compound & space group & case & theory & remark & result \\
\hline
NaGaF4 & I-4m2 & - & revPBE & - & harmonic average of the effective mass of holes over crystal directions 3.281 m₀ \\
monoclinic dicopper tin trisulfide & - & (001) plane strained biaxially by -1.2% & DFT-r2SCAN & doubtful: the gap is so narrow that the bands may be crossed or inverted & theoretical lowest direct bandgap 0.065 eV \\
Hf3ZrO8 & P-4m2 & +1.2% biaxial strain in the (001) plane & DFT-PBE & - & average volume per atom 11.5 Å3/atom \\
MgZnSiO4 & #74 & -2.4% uniaxial strain parallel to [010] & DFT-PBEsol & - & strain energy per atom 4.607 meV per atom; uniaxial stress (tension positive) -6.306 GPa \\